K5Nb(CN)8 in I-4; r2SCAN; electron density of states mass: 4.4 m_e; effective density of conduction states at 300 K: 2.3e+20 per cm³; distance to the next conduction band: 0.23 eV; hole mass: 6.1 m_e; hole density of states mass: 9.7 m_e; effective density of valence states at 300 K: 7.6e+20 per cm³
CaMg3In2 in C2/m; r2SCAN; shear modulus: 21.7 GPa; Young's modulus: 54.8 GPa; Poisson ratio: 0.27; density: 3.77 g/cm³; hydrostatic bulk modulus: 38.3 GPa; universal anisotropy index: 0.51
Ag3Zn in P6_3/mmc; r2SCAN; volume: 16.4 Å³ per atom
Sc2FeCuC in P4/mmm; r2SCAN; states at the Fermi level per eV per atom of its element (Sc 3d): 0.38; states at the Fermi level per eV per atom of its element (Fe 3d): 0.29; states at the Fermi level per eV per atom of its element (Cu 3d): 0.065; states at the Fermi level per eV per atom of its element (C 2p): 0.039
Zr4InC2Se in P-6m2; r2SCAN; mean Bader basin volume (Zr): 13.9 Å³; mean Bader basin volume (In): 30.0 Å³; mean Bader basin volume (C): 15.3 Å³; mean Bader basin volume (Se): 23.6 Å³
Na2Mn3O7 in P-1; r2SCAN+U; electrons per atom (filled shells, Mn 3d): 4.8; band centre from the valence band top (filled shells, Mn 3d): -4.01 eV; electrons per atom (filled shells, O 2p): 5.0; band centre from the valence band top (filled shells, O 2p): -2.94 eV
UNiGe in Pnma; r2SCAN; nearest neighbours (Ni–Ge): 2.44 Å; nearest neighbours (U–Ni): 2.86 Å
Ca6AgZn in I4/mmm; r2SCAN; formation energy: -0.13 eV per atom
Nb5Se2S2 in C2/m; r2SCAN; plasma frequency: 3.16 eV; rms Fermi velocity: 3.65 ×10⁵ m/s; resistivity times mean free path: 20.5 ×10⁻¹⁶ Ω m²; lowest plasma frequency: 2.72 eV; highest plasma frequency: 3.82 eV; resistivity times mean free path along best axis: 14.7 ×10⁻¹⁶ Ω m²
AgCrF7 in Pnma; r2SCAN; field gradient Vzz (Ag): 17.5 ×10²¹ V/m²; field gradient's asymmetry (Ag): 0.05; field gradient Vzz (Cr): 8.27 ×10²¹ V/m²; field gradient's asymmetry (Cr): 0.09; quadrupole coupling size (Cr): 30.0 MHz; highest NQR line (Cr): 15.0 MHz
SrYON in Pbcm; r2SCAN + spin-orbit coupling; valence spin splitting: 0.00 meV; valence spin splitting coefficient α: 0.00 eV Å; conduction spin splitting: 0.00 meV; conduction spin splitting coefficient α: 0.00 eV Å
Ho2Mo2C3 in C2/m; r2SCAN; bulk modulus: 170 GPa
MgCrSe2 in P4/mmm; r2SCAN; colour CIELAB (L*): 42; colour CIELAB (a*): -5; colour CIELAB (b*): -12; colour CIELAB (C*): 13
RbTl2HoBr6 in R3; r2SCAN+rVV10; hole mass (in the ab plane): 2.8 m_e; hole mass (along c): 15 m_e
Y4Cu3Au in Pmm2; r2SCAN; formation energy: -0.41 eV per atom
C18H19N in C2; r2SCAN+rVV10; electrons per atom (filled shells, C 2p): 2.9; band centre from the valence band top (filled shells, C 2p): -4.39 eV; electrons per atom (filled shells, H 1s): 0.7; band centre from the valence band top (filled shells, H 1s): -5.11 eV; electrons per atom (filled shells, N 2p): 3.6; band centre from the valence band top (filled shells, N 2p): -3.09 eV
Mg8AuZn2 in C2/m; r2SCAN; formation energy: -0.17 eV per atom
Mn2FeV3(PO4)6 in P1; r2SCAN+U; field gradient Vzz (Fe): 1.52 ×10²¹ V/m²; field gradient's asymmetry (Fe): 0.21
Y3MnS6 in Cmc2_1; r2SCAN; magnetic moment: 0.00 μB per atom
Ba4As in Cm; r2SCAN+rVV10; resistivity times mean free path along worst axis: 142 ×10⁻¹⁶ Ω m²; spin polarisation of current: 1 %
Sr2Al2Si3 in C2/m; r2SCAN; nearest neighbours (Si–Si): 2.31 Å; nearest neighbours (Al–Si): 2.52 Å; nearest neighbours (Sr–Si): 3.12 Å
PaNpVO6 in P-31c; r2SCAN; site moments (Pa): 0.07 μB; site moments (Np): 2.72 μB; site moments (V): 1.43 μB
La2NI2Br in C2/m; r2SCAN+rVV10; electrons per atom (filled shells, La 5d): 1.7; band centre from the valence band top (filled shells, La 5d): -2.09 eV; electrons per atom (filled shells, La 4f): 0.2; band centre from the valence band top (filled shells, La 4f): -0.91 eV; electrons per atom (filled shells, N 2p): 3.9; band centre from the valence band top (filled shells, N 2p): -0.78 eV
CoZnGe in P42/mmc; r2SCAN; resistivity times mean free path along worst axis: 17.8 ×10⁻¹⁶ Ω m²; spin polarisation of current: 10 %
EuHgSnS4 in Ama2; r2SCAN+rVV10; elastic constant (C44): 22.8 GPa; elastic constant (C55): 19.2 GPa; elastic constant (C66): 15.3 GPa
La7Fe2Bi3 in Cmmm; r2SCAN+rVV10; formation energy: -0.54 eV per atom
CuCo2O4 in Cm; r2SCAN+U; magnetic moment: 0.00 μB per atom
Ca2Ni3PtAs4 in P-4m2; r2SCAN; colour CIELAB (L*): 75; colour CIELAB (a*): 8; colour CIELAB (b*): 14; colour CIELAB (C*): 16
Ca3AgIn12 in P4/mmm; r2SCAN; mean Bader charge (Ca): 1.30 e; mean Bader charge (Ag): -0.24 e; mean Bader charge (In): -0.31 e
BaAg2ZnF8 in P-1; r2SCAN; field gradient Vzz (Zn): -3.09 ×10²¹ V/m²; field gradient's asymmetry (Zn): 0.99; quadrupole coupling size (Zn): 9.12 MHz; highest NQR line (Zn): 2.42 MHz
Sr2V3O9 in Cc; r2SCAN+U; hole mass (at 5° from [10−1]): 32 m_e
K2MgNpO6 in Fm-3m; r2SCAN; theoretical whole band gap of the insulating spin: 1.45 eV